formula  space group  method  result
ZrTi5Fe6  Cmmm  r2SCAN  Fermi-level DOS projected onto Zr 4d orbitals (per eV per Zr atom) 0.14; Fermi-level DOS projected onto Ti 3d orbitals (per eV per Ti atom) 0.18; Fermi-level DOS projected onto Fe 3d orbitals (per eV per Fe atom) 0.13
Mg2RuIrSn4  Amm2  r2SCAN  Fermi-level DOS projected onto Ru 4d orbitals (per eV per Ru atom) 0.67; Fermi-level DOS projected onto Ir 5d orbitals (per eV per Ir atom) 0.27; Fermi-level DOS projected onto Sn 5s orbitals (per eV per Sn atom) 0.036; Fermi-level DOS projected onto Sn 5p orbitals (per eV per Sn atom) 0.29
CaIr2Al5  Immm  r2SCAN  Fermi-level DOS projected onto Ca 3d orbitals (per eV per Ca atom) 0.29; Fermi-level DOS projected onto Ir 5d orbitals (per eV per Ir atom) 0.43; Fermi-level DOS projected onto Al 3p orbitals (per eV per Al atom) 0.34
EuAmZrVO6  Cm  r2SCAN+U  Fermi-level DOS projected onto O 2p orbitals (per eV per O atom) 0.064
LaFeGa  C2/m  r2SCAN  Fermi-level DOS projected onto La 5d orbitals (per eV per La atom) 0.53; Fermi-level DOS projected onto La 4f orbitals (per eV per La atom) 0.065; Fermi-level DOS projected onto Fe 3d orbitals (per eV per Fe atom) 0.49; Fermi-level DOS projected onto Ga 4s orbitals (per eV per Ga atom) 0.027; Fermi-level DOS projected onto Ga 4p orbitals (per eV per Ga atom) 0.27
Tb5CuBi3  P-62m  r2SCAN+rVV10  Fermi-level DOS projected onto Tb 5d orbitals (per eV per Tb atom) 1.18; Fermi-level DOS projected onto Cu 3d orbitals (per eV per Cu atom) 0.10; Fermi-level DOS projected onto Bi 6s orbitals (per eV per Bi atom) 0.012; Fermi-level DOS projected onto Bi 6p orbitals (per eV per Bi atom) 0.085
RuGe  Pm-3m  r2SCAN  Fermi-level DOS projected onto Ru 4d orbitals (per eV per Ru atom) 0.20; Fermi-level DOS projected onto Ge 4s orbitals (per eV per Ge atom) 0.055; Fermi-level DOS projected onto Ge 4p orbitals (per eV per Ge atom) 0.077
Mg6Pd2Pt  P-3m1  r2SCAN  Fermi-level DOS projected onto Pd 4d orbitals (per eV per Pd atom) 0.15; Fermi-level DOS projected onto Pt 5d orbitals (per eV per Pt atom) 0.20
Cs2In2Br5  Ima2  r2SCAN+rVV10  Fermi-level DOS projected onto In 5s orbitals (per eV per In atom) 0.19; Fermi-level DOS projected onto In 5p orbitals (per eV per In atom) 0.059; Fermi-level DOS projected onto Br 4p orbitals (per eV per Br atom) 0.052
YbNi2B2C  I4/mmm  r2SCAN  Fermi-level DOS projected onto Yb 5d orbitals (per eV per Yb atom) 0.23; Fermi-level DOS projected onto Yb 4f orbitals (per eV per Yb atom) 1.35; Fermi-level DOS projected onto Ni 3d orbitals (per eV per Ni atom) 0.28; Fermi-level DOS projected onto B 2p orbitals (per eV per B atom) 0.12; Fermi-level DOS projected onto C 2p orbitals (per eV per C atom) 0.17
VPd2Pt4  C2/m  r2SCAN  Fermi-level DOS projected onto V 3d orbitals (per eV per V atom) 1.61; Fermi-level DOS projected onto Pd 4d orbitals (per eV per Pd atom) 0.57; Fermi-level DOS projected onto Pt 5d orbitals (per eV per Pt atom) 0.77
Sr3Ce2UAs6  C2/m  r2SCAN+rVV10  Fermi-level DOS projected onto Sr 4d orbitals (per eV per Sr atom) 0.015; Fermi-level DOS projected onto Ce 5d orbitals (per eV per Ce atom) 0.012; Fermi-level DOS projected onto Ce 4f orbitals (per eV per Ce atom) 5.32; Fermi-level DOS projected onto U 6d orbitals (per eV per U atom) 0.008; Fermi-level DOS projected onto U 5f orbitals (per eV per U atom) 0.040; Fermi-level DOS projected onto As 4s orbitals (per eV per As atom) 0.00
Ca2NiZn  Amm2  r2SCAN  Fermi-level DOS projected onto Ca 3d orbitals (per eV per Ca atom) 0.43; Fermi-level DOS projected onto Ni 3d orbitals (per eV per Ni atom) 0.39; Fermi-level DOS projected onto Zn 3d orbitals (per eV per Zn atom) 0.009
La4Sb2PN2  C2/m  r2SCAN+rVV10  Fermi-level DOS projected onto La 5d orbitals (per eV per La atom) 0.076; Fermi-level DOS projected onto La 4f orbitals (per eV per La atom) 0.046; Fermi-level DOS projected onto Sb 5s orbitals (per eV per Sb atom) 0.007; Fermi-level DOS projected onto Sb 5p orbitals (per eV per Sb atom) 0.67; Fermi-level DOS projected onto P 3p orbitals (per eV per P atom) 0.25; Fermi-level DOS projected onto N 2p orbitals (per eV per N atom) 0.16
Ti2Sb  I4/mmm  r2SCAN  Fermi-level DOS projected onto Ti 3d orbitals (per eV per Ti atom) 1.00; Fermi-level DOS projected onto Sb 5s orbitals (per eV per Sb atom) 0.006; Fermi-level DOS projected onto Sb 5p orbitals (per eV per Sb atom) 0.086
Ca5Sn3F  I4/mcm  r2SCAN  Fermi-level DOS projected onto Ca 3d orbitals (per eV per Ca atom) 0.38; Fermi-level DOS projected onto Sn 5s orbitals (per eV per Sn atom) 0.003; Fermi-level DOS projected onto Sn 5p orbitals (per eV per Sn atom) 1.04; Fermi-level DOS projected onto F 2p orbitals (per eV per F atom) 0.010